First-principles data

orthorhombic NbWRuC3 in Amm2 was studied in DFT (LDA) (remark: doubtful: it includes the strain energy of another functional's geometry), where its formation energy equals 0.0 eV per atom. YLu5Ru4In2 in I4/mmm was studied in PET-MAD-S 1.6 (machine-learned potential), where its formation energy equals -0.6 eV per atom. orthorhombic Cd2Zn2S3Se in Cmm2 was studied in DFT-PBEsol, where its formation energy equals -0.7 eV per atom. rhombohedral Sc2SnAs in R-3m was studied in SevenNet-0 (machine-learned potential), where its formation energy equals -1.0 eV per atom. orthorhombic WSi3O8 in Immm was studied in DFT-PBEsol, where its formation energy equals -2.4 eV per atom. orthorhombic Sc5AlN6 in Pmmm was studied in PET-OMAD-S (machine-learned potential), where its formation energy equals -1.9 eV per atom. rhombohedral Ti2RhN in R-3m was studied in DFT-HSE06, where its formation energy equals -1.3 eV per atom. Within RPA@r²SCAN, NbAuAl in I4mm is found to have a formation energy of -0.3 eV per atom. Within AM05, tetragonal Li2AlBSe4 in I-4 is found to have a formation energy of -0.8 eV per atom. Within DFT-HSE06, trigonal Ta2V3C2N3 in P3m1 (remark: doubtful: it includes the strain energy of another functional's geometry) is found to have a formation energy of -0.8 eV per atom. Within DFT-PBEsol, orthorhombic In6NPSb4 in Pmm2 is found to have a formation energy of 0.0 eV per atom. Within PET-OMat-S (machine-learned potential), cubic VCo in Pm-3m is found to have a formation energy of -0.1 eV per atom. orthorhombic Ti2GaP in Cmcm was studied in BEEF-vdW, where its formation energy equals -0.8 eV per atom. tetragonal Ga2Al2B3As7 in I-4m2 was studied in DFT-r2SCAN, where its formation energy equals -0.2 eV per atom. tetragonal LiZn2GaSe4 in I-42m was studied in SCAN (remark: doubtful: it includes the strain energy of another functional's geometry), where its formation energy equals -0.9 eV per atom. trigonal CaZrP2O8 in P-3m1 was studied in SevenNet-0 (machine-learned potential), where its formation energy equals -2.8 eV per atom.